First-principles data

tetragonal BaTiO3 (P4mm) was studied in hybrid DFT (HSE06), where its calculated smallest valence-to-conduction band gap at the same k-point equals 3.704 eV. When it is measured, the smallest direct gap is 3.13 eV (tetragonal, single crystal, 298 K, from k^2 extrapolation, optical absorption edge).

Bi1 Cu1 O1 Te1 (P4/nmm, No. 129) (+1% (001) biaxial strain, out-of-plane dimension fixed) was studied in DFT (r2SCAN) (remark: doubtful: the gap is so narrow that the bands may be crossed or inverted), where its calculated smallest valence-to-conduction band gap at the same k-point equals 0.222 eV.

Within DFT (PBE), calcite-type GaBO3 (R-3c) is found to have a calculated smallest valence-to-conduction band gap at the same k-point of 3.804 eV.

ScAlO3 (scandium aluminate) (Pm-3m, No. 221) was studied in hybrid DFT (HSE06), where its calculated smallest valence-to-conduction band gap at the same k-point equals 3.830 eV.